Calculated properties

rock-salt LaP in Fm-3m
functional: DFT (PBE)
longitudinal speed of sound in a polycrystal: 5.094 km/s
transverse speed of sound in a polycrystal: 2.962 km/s
elastic Debye temperature: 323.5 K

ScBi2FeO6 in R3, -2.4% biaxial strain in the (0001) plane
functional: DFT (PBEsol)
lattice constant a: 5.508 Å
lattice constant c: 14.40 Å
density: 8.091 g/cm³
mean distance to the nearest neighbour: 2.047 Å
shortest distance from Sc to its first shell of neighbours: 2.017 Å
longest distance from Sc to its first shell of neighbours: 2.164 Å